{"compound": "amorphous indium-gallium oxide (1:5 In:Ga)", "system": "Ga atom (bonded to 5 O; 3.71 Å from the defect) at interstitial H (charge +1; as a hydroxyl; nearest metals Ga at 2.4 Å, Ga at 2.5 Å, Ga at 2.7 Å, Ga at 2.7 Å and In at 3.5 Å)", "method": "DFT (r2SCAN)", "remark": "not checked against measurements; a learned potential made the glass; includes a lasting rearrangement of the glass; without the cell's charged background, about 0.2 eV higher per unit of positive charge; with the core hole its sign may differ", "Ga 1s binding energy shift in the initial-state approximation, relative to the Ga mean in the pristine film [eV]": -0.30, "initial-state chemical shift of the Ga 1s XPS binding energy from the same atom's defect-free value [eV]": -0.02}